r2SCAN+D3(BJ) gives 1T-TaS₂ [P3̄m1] a density of states within about 0.2 eV of the Fermi level of 0.509 states/eV per atom and a mean Fermi velocity of 5.263 10⁵ m/s.
PBEsol gives a neutral Rb vacancy (VRb) in RbAlC₂O₆ [R3̄] (40-atom cell) a net spin moment of the cell of 1 μB and a largest spin moment on one atom of 0.043 μB.
SevenNet-l3i5 (machine-learned potential) gives Zr₄Ni₈AlGaSb₂ [C2/m] a shear modulus (Hill average) of 42.49 GPa, a Young's modulus (Hill average) of 116.2 GPa, a highest zone-centre vibration of the computed cell of 330.4 cm⁻¹, an energy of mixing from Zr2Ni4GaSb and Zr2Ni4AlSb in the P-3m1 structure of -0.017 meV/atom, a Poisson's ratio (Hill average) of 0.368 and a longitudinal speed of sound in a polycrystal of 5.079 km/s.
LDA gives Ti2Ni3Cu [P-3m1] a density of states within about 0.2 eV of the Fermi level of 0.854 states/eV per atom.
HSE06 gives a Cl-on-Br substitution (ClBr) in NaO₂Br [P2₁/c] (25% Cl) a lattice constant a of 4.492 Å, a lattice constant b of 11.34 Å, a lattice constant c of 6.524 Å, a mean distance from the doped site to its 2 nearest neighbours of 1.557 Å and a change in volume per atom of 2.367 %.
r2SCAN gives Ca₄Ag₁₆Bi₃Sb [P4̄3m] (remark: doubtful) a density of states within about 0.4 eV of the Fermi level of 0.336 states/eV per atom.
PBEsol gives D019 Fe₃Ge(101̄0) [P6₃/mmc] (8.8 Å film) a mean distance to the nearest neighbour of 2.430 Å, a distance between the film's outermost nuclei of 7.284 Å and a shortest distance between two atoms of 2.354 Å.
B3LYP gives Hg2NiTeO6 [R-3] (remark: not the ground state) a calculated widest gap near the Fermi level of 2.060 eV, a calculated gap between filled and empty levels of 2.060 eV and a largest spin moment on one atom of 1.739 μB.
PBEsol gives a neutral Ga-on-Sc antisite defect (Ga_Sc) in ScV₂Ga₄ [I4/mmm] (28-atom cell) a density of states within about 0.4 eV of the Fermi level of 0.588 states/eV per atom.
r2SCAN+D3(BJ)-ATM gives the (11-20) surface of Rh2Sn3 [P63/mmc] (4.2 Å film) a density of states within about 0.2 eV of the Fermi level of 0.826 states/eV per atom.
r2SCAN gives WSi₂ [Cmcm] a density of states within about 0.4 eV of the Fermi level of 0.328 states/eV per atom.
rMGGAC gives a freestanding sheet of beta-H₂CoO₂ (3 layers) a net moment of 0.60 μB per atom.
HSE06 predicts that Ge₂Si₇C(112̄0) [R3m] (3.7 Å film) (remark: doubtful) has a calculated smallest direct gap of 0.571 eV.
HSE06 predicts that CdBi₂ [I4₁22] (remark: doubtful) has a density of states within about 0.4 eV of the Fermi level of 0.213 states/eV per atom.
LDA gives BeCu₃S₄ [P4̄3m] (remark: doubtful: it includes the strain energy of another functional's geometry) an energy of mixing from BeS and CuS in the F-43m structure of 27.78 meV/atom.
BEEF-vdW gives Mg2Hg4MnZnTe8 [I-42m] a largest spin moment on one atom of 4.254 μB.
LDA gives a Ta-on-Zr substitution (TaZr) in Zr₂TiIn [P4/mmm] (1 in 16) a density of states within about 0.4 eV of the Fermi level of 1.168 states/eV per atom.
r2SCAN predicts that a N-on-C substitution (NC) (site 2 of 2) in Ti₄C₃Sb [P6₃/mmc] (16.7% N) has a density of states within about 0.4 eV of the Fermi level of 0.459 states/eV per atom.
PET-OMat-S (machine-learned potential) gives Co₆Pd₃PtNi₆ [Fmm2] a bulk modulus of 175 GPa.
HSE06 gives a neutral Sr vacancy in Sr2CaZn9 [C2/m] (36-atom cell) a density of states within about 0.4 eV of the Fermi level of 0.399 states/eV per atom.
PBEsol predicts that Y₄Co₃Ga [Pmm2] has a lattice constant a of 3.965 Å, a lattice constant b of 4.016 Å, a lattice constant c of 10.19 Å, a density of 6.160 g/cm³, a mean distance to the nearest neighbour of 2.592 Å and a mean distance from Co to its 2 nearest neighbours of 2.306 Å.
r2SCAN gives Au₃Ag₂In [P6̄m2] a density of states within about 0.4 eV of the Fermi level of 0.284 states/eV per atom.
HISS gives ordered Ba₀.₈Ca₀.₂Te(112̄0) [R3̄m] (7.2 Å film) an electron affinity of 2.41 eV.
PBEsol gives SrRuO₃ [C222₁] a density of states within about 0.4 eV of the Fermi level of 0.602 states/eV per atom.